Calculated properties

Q: What does PBE+D3(BJ) give for Sn3S4Se2 [P-3m1] (+0.75% biaxial strain in the (0001) plane)?
A: The conduction-band effective mass is 0.35 m₀.

Task: estimate the PBEsol result for CoNi [No. 221].
Answer: magnetic moment 1.13 Bohr magnetons per atom
When Co0.5Ni0.5 (alloy, Fm-3m) is measured, the saturation moment per atom is 1.14 μB.

Task: estimate the LAK result for Cd4Pt [No. 125] (remark: doubtful).
Answer: electronic density of states near the Fermi level (within about 0.2 eV) 0.241 states/eV per atom

Q: What does r²SCAN give for Hf5MoC4 [P-3m1]?
A: The computed energy band gap is 0.00 eV.

Task: estimate the PBEsol result for CrFeNi2P2 [No. 189].
Answer: electronic density of states near the Fermi level (within about 0.4 eV) 0.806 states/eV per atom, spin polarisation of the electronic states near the Fermi level -21.29 % and maximum local spin moment 1.674 Bohr magnetons

Task: estimate the PBEsol result for Br3Cs2I3Sn2 [No. 65].
Answer: longest Cs–neighbour distance in the first coordination sphere 4.907 Å

Q: What does PBE+D3(BJ) give for Sn2S3Te [P3m1] (-2.4% biaxial strain in the (0001) plane)?
A: The V/N is 23.9 Å^3/atom.

Q: What does AM05 give for AlBGaN3 [No. 156]?
A: The V/N is 9.2 Å^3/atom.